Calculated properties

TiTaNbIr (F-43m, #216), (110) surface, 6.7 Å thick film / DFT (LDA) / electron work function 4.2 eV
wolframite-type ScNbO4, (110) surface, 11.0 Å thick film / hybrid DFT (HSE06) / electron affinity (EA) 3.0 eV
Hf3Mn2Pd (P4/mmm, #123) / HSEsol / computed bandgap 0.0 eV
Rb2PdAgF6 (I4/mmm) / vdW-DF / D(E) averaged from about 0.4 eV below to about 0.4 eV above E_F 0.297 states/eV per atom